Computed values

Within transition-state theory on optB88-vdW//r2SCAN+rVV10 (no better than guessing on published processes), the initial uptake of HfCl4 after the inhibitor (dimethylamino)trimethylsilane (100 Pa; a full layer wherever it stays) on bare TiN(100) versus amorphous SiO2 with 4.1 OH per nm² (precursor at 10 Pa) (remark: r2SCAN+rVV10 missed its lab check on sticking probabilities; first steps on ideal surfaces, not a film's selectivity; one patch of a glass that a learned potential made; the slab has a lower form; this approach missed its lab check on selectivity; uptake on SiO2 may be too high; uptake on TiN(100) may be too high) is found to have a log10 of the uptake rate on TiN(100) over that on SiO2 at 150 °C of 12.7 and a log10 of the uptake rate on TiN(100) over that on SiO2 at 250 °C of 11.2.